Q: What does HSE06 give for Pd(Ga) in ZB gallium monoarsenide (charge 0, spin 3/2, about Td symmetry, nucleus: Ga with 4 As at 2.45 Å, 6.94 Å from the atom with the most spin, mean of 12 alike) (remark: the ground state is unsure)?
A: The net spin within the atom's Voronoi cell is -0.001 electrons and the PAW-sphere p spin population of the atom is -0.001 electrons.

Task: estimate the DD-PBE0 on HSE06 geometries result for N on O's site next to Y on Zr's site in monoclinic ZrO2 (P21/c) (charge +1, spin 1/2, on the O site with 3 Zr at a mean 2.09 Å, about C1 symmetry, nucleus: Y with 6 O at 2.17 to 2.32 Å and 1 N at 3.02 Å, part of the defect, 3.02 Å from the atom with the most spin).
Answer: net spin within the atom's Voronoi cell 0.000 electrons

Task: estimate the r2SCAN on HSE06 geometries result for Mn(Si) in sinoite (disilicon dinitride oxide) (charge +1, spin 1, about C1 symmetry, nucleus: Si with 1 O at 1.61 Å and 3 N at 1.71 to 1.76 Å, 3.0 Å from the atom with the most spin, mean of 2 alike).
Answer: net spin within the atom's Voronoi cell 0.009 electrons

Q: What does PBEsol on HSE06 geometries give for the C(O)–Ca(Hf) pair in baddeleyite-type hafnium(IV) oxide (charge -1, spin 1/2, on the O site with 3 Hf at a mean 2.08 Å, about C1 symmetry, nucleus: Hf with 7 O at 2.04 to 2.23 Å, 3.11 Å from the atom with the most spin)?
A: The net spin within the atom's Voronoi cell is 0.012 electrons.

Q: What does r2SCAN on HSE06 geometries give for the Sc(Si)–V(C) pair in 4H-carborundum (4H polytype, charge 0, spin 1/2, on the hexagonal site of C and the quasi-cubic site of Si, about Cs symmetry, nucleus: Si with 4 C at 1.88 to 1.89 Å, 3.01 Å from the atom with the most spin, mean of 2 alike)?
A: The net spin within the atom's Voronoi cell is 0.012 electrons.

Q: What does HSE06 give for Zn(i) in zinc-blende SiGe (an ordered alloy, charge +1, spin 1/2, about Td symmetry, nucleus: Si with 4 Ge at 2.40 Å, 4.63 Å from the atom with the most spin, mean of 12 alike)?
A: The net spin within the atom's Voronoi cell is 0.012 electrons, the s contribution to the site's PAW-sphere spin magnetisation is 0.001 electrons and the PAW-sphere p spin population of the atom is 0.003 electrons.

Q: What does PBEsol on HSE06 geometries give for W(Hf) in HfZrO4 (hafnium zirconate) (Pc, #7) (polar orthorhombic phase, Hf and Zr in alternate (001) planes, charge -2, spin 1, about C1 symmetry, nucleus: W with 6 O at 2.07 to 2.28 Å and 1 Zr at 2.87 Å, part of the defect and with the most spin) (remark: this charge is never the stable one)?
A: The net spin within the atom's Voronoi cell is 1.391 electrons.

Q: What does HSE06 give for the B(Si)–Ni(i) pair in diamond cubic elemental silicon (Fd-3m, #227) (charge 0, spin 1/2, about Cs symmetry, nucleus: Si with 4 Si at 2.36 to 2.44 Å and 1 Ni at 2.44 Å, 2.44 Å from the atom with the most spin, mean of 2 alike)?
A: The net spin within the atom's Voronoi cell is 0.017 electrons, the s contribution to the site's PAW-sphere spin magnetisation is 0.001 electrons, the PAW-sphere p spin population of the atom is 0.010 electrons and the integrated d spin density inside the atomic PAW sphere is -0.001 electrons.

Q: What does PBEsol on HSE06 geometries give for the N(P)–V(P) pair in ZB indium monophosphide (charge 0, spin 1/2, about C1 symmetry, nucleus: P with 4 In at 2.54 to 2.63 Å, 6.3 Å from the atom with the most spin) (remark: this charge is never the stable one)?
A: The net spin within the atom's Voronoi cell is 0.011 electrons.

Q: What does HSE06 give for the Al(La)–N(O) pair in hexagonal lanthanum sesquioxide (charge +2, spin 1/2, on the O site with 4 La at a mean 2.39 Å, about C1 symmetry, nucleus: La with 7 O at 2.39 to 2.75 Å, 5.42 Å from the atom with the most spin)?
A: The net spin within the atom's Voronoi cell is 0.001 electrons.

Q: What does PBEsol on HSE06 geometries give for Al on Si's site next to Si on N's site in β-Si3N4 (P63/m) (charge +1, spin 1/2, on the N site with 3 Si at a mean 1.73 Å, about C1 symmetry, nucleus: Si with 3 N at 1.70 to 1.73 Å and 1 Si at 2.21 Å, 2.21 Å from the atom with the most spin) (remark: this charge is never the stable one)?
A: The net spin within the atom's Voronoi cell is 0.032 electrons.

Task: estimate the r2SCAN on HSE06 geometries result for the C(O)–K(i) pair in α-quartz silicon(IV) oxide (P3_221, #154) (charge 0, spin 1/2, about C1 symmetry, nucleus: Si with 3 O at 1.60 to 1.64 Å and 1 C at 1.84 Å, 1.84 Å from the atom with the most spin).
Answer: net spin within the atom's Voronoi cell 0.008 electrons

Q: What does r2SCAN on HSE06 geometries give for Zr(C) in cubic diamond (carbon) (charge +1, spin 1/2, about Cs symmetry, nucleus: C with 4 C at 1.48 to 1.57 Å, 3.28 Å from the atom with the most spin, mean of 2 alike)?
A: The net spin within the atom's Voronoi cell is 0.006 electrons.

Q: What does HSE06 give for Ir(Ga) in wurtzite gallium mononitride (P6_3mc, #186) (charge 0, spin 1, about Cs symmetry, nucleus: Ir with 4 N at 2.02 to 2.13 Å, part of the defect and with the most spin)?
A: The net spin within the atom's Voronoi cell is 1.246 electrons, the s contribution to the site's PAW-sphere spin magnetisation is 0.062 electrons, the PAW-sphere p spin population of the atom is 0.032 electrons, the integrated d spin density inside the atomic PAW sphere is 1.050 electrons and the f-electron spin density integrated over the atomic PAW sphere is 0.001 electrons.

Task: estimate the HSE06 result for Ti(Al) in wurtzite aluminium nitride (P6_3mc, #186) (charge -1, spin 1, about C3v symmetry, nucleus: Ti with 4 N at 2.07 to 2.22 Å, part of the defect and with the most spin).
Answer: net spin within the atom's Voronoi cell 1.597 electrons, s contribution to the site's PAW-sphere spin magnetisation 0.011 electrons, PAW-sphere p spin population of the atom 0.010 electrons and integrated d spin density inside the atomic PAW sphere 1.462 electrons

Task: estimate the r2SCAN on HSE06 geometries result for the C(O)–Zn(Al) pair in α-aluminum(III) oxide (R-3c, #167) (charge 0, spin 1/2, about C1 symmetry, nucleus: C with 1 O at 1.57 Å and 3 Al at 1.94 to 2.04 Å, part of the defect and with the most spin) (remark: this charge is never the stable one).
Answer: net spin within the atom's Voronoi cell 0.676 electrons

Task: estimate the DD-PBE0 on HSE06 geometries result for Al on Si's site next to P on Si's site in HfSiO4 (I41/amd) (charge -1, spin 1/2, about C1 symmetry, nucleus: P with 4 O at 1.60 to 1.69 Å, part of the defect and with the most spin) (remark: this charge is never the stable one).
Answer: net spin within the atom's Voronoi cell 0.481 electrons

Q: What does HSE06 give for Zn on Ga's site next to a vacancy of P in zinc-blende GaP (F-43m) (charge +1, spin 1/2, about C3v symmetry, nucleus: Ga with 3 P at 2.32 Å, with the most spin, mean of 3 alike) (remark: this charge is never the stable one)?
A: The net spin within the atom's Voronoi cell is 0.210 electrons, the s contribution to the site's PAW-sphere spin magnetisation is 0.010 electrons, the PAW-sphere p spin population of the atom is 0.089 electrons and the integrated d spin density inside the atomic PAW sphere is 0.002 electrons.

Task: estimate the HSE06 result for the Al(Y)–Si(Y) pair in cubic yttrium sesquioxide (charge 0, spin 1/2, on the Y site with 6 O at a mean 2.28 Å and the Y site with 6 O at a mean 2.28 Å, about C1 symmetry, nucleus: Y with 6 O at 2.22 to 2.79 Å, 3.91 Å from the atom with the most spin) (remark: this charge is never the stable one).
Answer: net spin within the atom's Voronoi cell 0.215 electrons, s contribution to the site's PAW-sphere spin magnetisation 0.015 electrons, PAW-sphere p spin population of the atom 0.040 electrons, integrated d spin density inside the atomic PAW sphere 0.086 electrons and f-electron spin density integrated over the atomic PAW sphere 0.003 electrons

Task: estimate the r2SCAN on HSE06 geometries result for the Ga(Ge)–V(Ge) pair in diamond-cubic germanium (Fd-3m, #227) (at the measured lattice, charge 0, spin 1/2, about Cs symmetry, nucleus: Ge with 4 Ge at 2.45 to 2.47 Å, 4.15 Å from the atom with the most spin) (remark: sensitive to the k-mesh).
Answer: net spin within the atom's Voronoi cell 0.034 electrons

Task: estimate the r2SCAN on HSE06 geometries result for Ca(Sn) in rutile tin(IV) oxide (P4_2/mnm, #136) (charge -1, spin 1/2, about Cs symmetry, nucleus: Sn with 6 O at 1.99 to 2.12 Å, 2.12 Å from the atom with the most spin).
Answer: net spin within the atom's Voronoi cell -0.007 electrons